PET-OMat-S+D3(BJ) (machine-learned potential) gives N (nitrogen) (space group P6₃/mmc, no. 194) (+1% biaxial strain in the (0001) plane) an energy relative to the unstrained cell of 0.048 meV/atom and a mean in-plane stress, positive in tension of 0.016 GPa.
r2SCAN+rVV10 predicts that Ta₂Sn₃S₂Se₈ (space group P3m1, no. 156) has a density of states within about 0.4 eV of the Fermi level of 0.278 states/eV per atom.
r2SCAN+D4 gives C₆H₅IN₂ (space group P-1, no. 2) (remark: without LO-TO splitting) a top optical phonon of 3222 cm-1.
rev-vdW-DF2 predicts that Sn₂BiNbO₆ (space group R3, no. 146) (+1.5% uniaxial strain along [11-20]) has a hole mass (harmonic mean over directions) of 0.680 m_e, an energy relative to the unstrained cell of 1.250 meV/atom and a uniaxial stress, positive in tension of 1.535 GPa.
As measured, F2 (solid) at ambient pressure has a density of 1.9 g/cm³. HSE06+D3 gives F (fluorine) (space group R-3m, no. 166) (at 4 GPa) (remark: doubtful: two programs disagree under rVV10) a lattice constant a of 2.860 Å, a lattice constant c of 10.24 Å, a density of 2.610 g/cm³, a mean distance to the nearest neighbour of 1.386 Å, a shortest distance from F to its first shell of neighbours of 1.386 Å and a longest distance from F to its first shell of neighbours of 1.386 Å.
HISS gives Zr3SiAs (space group Cmcm) a volume of 20.6 Å³/atom.
PBEsol predicts that Sn4Co2PdNi (space group Amm2) has a density of 9.435 g/cm³, a mean distance to the nearest neighbour of 2.582 Å, a lattice constant a of 3.974 Å, a lattice constant b of 6.517 Å, a lattice constant c of 10.30 Å and a mean distance from the Sn site to its 12 nearest neighbours of 2.943 Å.
PET-OMat-S+D3(BJ) (machine-learned potential) predicts that TiSi2-type RuAl₂ (+2.4% uniaxial strain along [010]) has an energy relative to the unstrained cell of 6.428 meV/atom and a uniaxial stress, positive in tension of 6.143 GPa.